Within DFT (r2SCAN), Cu2Au8Sn [C2/m] is found to have a field gradient Vzz (Cu) of 0.47 ×10²¹ V/m², a field gradient's asymmetry (Cu) of 0.60, a quadrupole coupling size (Cu) of 2.52 MHz, a highest NQR line (Cu) of 1.33 MHz, a field gradient Vzz (Sn) of -8.56 ×10²¹ V/m² and a field gradient's asymmetry (Sn) of 0.10.
Within DFT (r2SCAN), tetragonal Pd₂Ag₂Zn [I4/mmm, #139] is found to have a field gradient Vzz (Zn) of -0.83 ×10²¹ V/m², a field gradient's asymmetry (Zn) of 0.00, a quadrupole coupling size (Zn) of 2.46 MHz and a highest NQR line (Zn) of 0.738 MHz.
orthorhombic C₄H₈AgNO₂S [P2₁2₁2₁, #19] was studied in r²SCAN+rVV10, where its field gradient Vzz (S) equals -23.4 ×10²¹ V/m², its field gradient's asymmetry (S) equals 0.69, its quadrupole coupling size (S) equals 39.3 MHz and its highest NQR line (S) equals 21.1 MHz.
Within DFT (r2SCAN), orthorhombic YMgGe [Pnma, #62] is found to have a field gradient Vzz (Ge) of 7.85 ×10²¹ V/m², a field gradient's asymmetry (Ge) of 0.10, a quadrupole coupling size (Ge) of 37.2 MHz and a highest NQR line (Ge) of 6.19 MHz.
Within DFT (r2SCAN), rhombohedral ScAg₂Ga₂ [R3̄m, #166] is found to have a field gradient Vzz (Sc) of 0.01 ×10²¹ V/m², a field gradient Vzz (Ag) of 2.24 ×10²¹ V/m², a field gradient's asymmetry (Ag) of 0.00, a field gradient Vzz (Ga) of 6.39 ×10²¹ V/m², a field gradient's asymmetry (Ga) of 0.00 and a quadrupole coupling size (Ga) of 26.4 MHz.
Within DFT (r2SCAN), tetragonal Pd₇SbP₂ [I4/mmm, #139] is found to have a field gradient Vzz (Sb) of 5.61 ×10²¹ V/m², a field gradient's asymmetry (Sb) of 0.00, a quadrupole coupling size (Sb) of 73.6 MHz, a highest NQR line (Sb) of 22.1 MHz, a field gradient Vzz (P) of 0.92 ×10²¹ V/m² and a field gradient's asymmetry (P) of 0.00.
hexagonal NbCrP [P6̄2m, #189] was studied in DFT (r2SCAN), where its field gradient Vzz (Nb) equals -4.58 ×10²¹ V/m², its field gradient's asymmetry (Nb) equals 0.27, its quadrupole coupling size (Nb) equals 35.5 MHz, its highest NQR line (Nb) equals 5.87 MHz, its field gradient Vzz (Cr) equals -0.78 ×10²¹ V/m² and its field gradient's asymmetry (Cr) equals 0.34.
tetragonal Zr₄CuAg [P4/mmm, #123] was studied in DFT (r2SCAN), where its field gradient Vzz (Cu) equals -3.33 ×10²¹ V/m², its field gradient's asymmetry (Cu) equals 0.00, its quadrupole coupling size (Cu) equals 17.7 MHz, its highest NQR line (Cu) equals 8.85 MHz, its field gradient Vzz (Ag) equals -4.75 ×10²¹ V/m² and its field gradient's asymmetry (Ag) equals 0.00.
Within DFT (r2SCAN), rhombohedral HfZrCO [R3m, #160] is found to have a field gradient Vzz (Hf) of 9.73 ×10²¹ V/m², a field gradient's asymmetry (Hf) of 0.00, a quadrupole coupling size (Hf) of 793 MHz, a highest NQR line (Hf) of 170 MHz, a field gradient Vzz (Zr) of 2.03 ×10²¹ V/m² and a field gradient's asymmetry (Zr) of 0.00.
Within DFT (r2SCAN), hexagonal Pd₂SnSb [P6̄m2, #187] is found to have a field gradient Vzz (Sb) of 1.34 ×10²¹ V/m², a field gradient's asymmetry (Sb) of 0.00, a quadrupole coupling size (Sb) of 17.7 MHz and a highest NQR line (Sb) of 5.30 MHz.
Within DFT (r2SCAN), cubic LiSr₂(CN₂)Br₃ [Fd3̄m, #227] is found to have a field gradient Vzz (Li) of 0.00 ×10²¹ V/m², a field gradient Vzz (Sr) of -5.55 ×10²¹ V/m², a field gradient's asymmetry (Sr) of 0.00, a quadrupole coupling size (Sr) of 40.9 MHz, a highest NQR line (Sr) of 6.82 MHz and a field gradient Vzz (C) of -4.28 ×10²¹ V/m².
Within DFT (r2SCAN), tetragonal PtB [I4/mmm, #139] is found to have a field gradient Vzz (B) of -1.73 ×10²¹ V/m², a field gradient's asymmetry (B) of 0.00, a quadrupole coupling size (B) of 1.70 MHz and a highest NQR line (B) of 0.850 MHz.
WMoCo2P4 [P-6m2] was studied in DFT (r2SCAN), where its field gradient Vzz (W) equals -15.0 ×10²¹ V/m², its field gradient's asymmetry (W) equals 0.00, its field gradient Vzz (Mo) equals -5.12 ×10²¹ V/m², its field gradient's asymmetry (Mo) equals 0.00, its quadrupole coupling size (Mo) equals 2.72 MHz and its highest NQR line (Mo) equals 0.817 MHz.
tetragonal HoRu₂P₂ [I4/mmm, #139] was studied in DFT (r2SCAN), where its field gradient Vzz (Ru) equals 0.22 ×10²¹ V/m², its field gradient's asymmetry (Ru) equals 0.00, its quadrupole coupling size (Ru) equals 2.46 MHz, its highest NQR line (Ru) equals 0.738 MHz, its field gradient Vzz (P) equals 3.77 ×10²¹ V/m² and its field gradient's asymmetry (P) equals 0.00.
orthorhombic FeRuP [Pnma, #62] was studied in DFT (r2SCAN), where its field gradient Vzz (Fe) equals 2.57 ×10²¹ V/m², its field gradient's asymmetry (Fe) equals 0.93, its field gradient Vzz (Ru) equals -4.42 ×10²¹ V/m², its field gradient's asymmetry (Ru) equals 0.86, its quadrupole coupling size (Ru) equals 49.2 MHz and its highest NQR line (Ru) equals 13.3 MHz.
Within DFT (r2SCAN), tetragonal K₂NaBrF₂ [P4/mmm, #123] is found to have a field gradient Vzz (F) of 0.72 ×10²¹ V/m² and a field gradient's asymmetry (F) of 0.54.